Computed values

r2SCAN meta-GGA predicts that Ti2Fe3OsSi2 (R3m) has a bulk modulus of 259 GPa. r2SCAN meta-GGA predicts that Be4P6N12S (I-43m) has a bulk modulus of 166 GPa. r2SCAN meta-GGA gives CoRhO3 (R3c) a bulk modulus of 262 GPa. r2SCAN meta-GGA predicts that HfAuGa (P-6m2) has a bulk modulus of 146 GPa. r2SCAN meta-GGA gives La3CuGaS7 (P63) a bulk modulus of 63 GPa. r2SCAN meta-GGA predicts that Sc2ZrTiN4 (I4/mmm) has a bulk modulus of 244 GPa.